{"compound": "Na₂CdSiO₄", "space_group": "#31", "method": "HSE", "calculated minimum vertical gap between the valence and conduction bands [eV]": 4.00}